Calculated properties

| Formula | Case | Method | Remark | ΔE of the conversion reaction [eV] |
|---|---|---|---|---|
| Al2O3(0001) (α phase, bare surface) | reaction Al* + GaCl3(g) → [1 Ga in Al's place]* + AlCl3(g) at a top Al atom (originally bonded to 3 O), in-plane supercell area: 1.37 nm2 | rev-vdW-DF2//r2SCAN+rVV10 | not checked against measurements | 1.19 |
| bare m-ZrO2(-111) surface | reaction Zr* + 2 B(CH3)3(g) → [2 B in Zr's place, with 2 CH3 adsorbed]* + Zr(CH3)4(g) at a top Zr atom (originally bonded to 6 O), in-plane supercell area: 1.33 nm2 | r2SCAN+rVV10 | not checked against measurements | 3.59 |
| clean NiO(100) slab | reaction Ni* + GaCl3(g) → [1 Ga in Ni's place, with 1 Cl adsorbed]* + NiCl2(g) at a top Ni atom (originally bonded to 5 O), in-plane supercell area: 1.38 nm2 | HSE06-D3(BJ)//r2SCAN+rVV10 | not checked against measurements | -0.10 |
| bare (110) surface of rutile TiO2 | reaction Ti* + TaF5(g) → [1 Ta in Ti's place, with 1 F adsorbed]* + TiF4(g) at a top Ti atom (originally bonded to 5 O), in-plane supercell area: 1.15 nm2 | rev-vdW-DF2//r2SCAN+rVV10 | not checked against measurements; sensitive to the slab's thickness | -0.68 |